First-principles data

baddeleyite (zirconium oxide), Nb-F pair (Nb_Zr–F_O), charge +1, spin 1/2, on the O site with 3 Zr at a mean 2.09 Å, about C1 symmetry, nucleus: Zr with 7 O at 2.05 to 2.29 Å, 3.37 Å from the atom with the most spin | r2SCAN on HSE06 geometries (remark: not checked against measurements) | quadrupole interaction constant eQV_zz/h for zirconium-91: -25.3 MHz
ordered Hf0.5Zr0.5O2 (Pc), vacancy-Mg pair (V_O–Mg_Hf), polar orthorhombic phase, Hf and Zr in alternate (001) planes, charge -1, spin 1/2, on the O site with 2 Hf and 1 Zr at a mean 2.11 Å, about C1 symmetry, nucleus: Zr with 7 O at 2.04 to 2.28 Å, 3.54 Å from the atom with the most spin | hybrid DFT (HSE06) | quadrupole interaction constant eQV_zz/h for zirconium-91: 22.7 MHz | quadrupolar asymmetry parameter ηQ: 0.23 | Voronoi spin population of the atom: 0.008 electrons | Ns↑ − Ns↓ in the atom's PAW sphere: 0.002 electrons | d-orbital spin population in the atom's PAW sphere: 0.005 electrons